First-principles data

DFT-r2SCAN gives the (114) surface plane of manganese cobalt germanide Mn3Co4Ge in I4/mmm, #139 (Mn3Co4Ge termination above Mn3Co4Ge) a work function Φ of 4.4 eV.
r2SCAN+rVV10 predicts that the (100) surface of BaLa5Te8 in I-4 (ending in Te over La) has a work function Φ of 3.1 eV.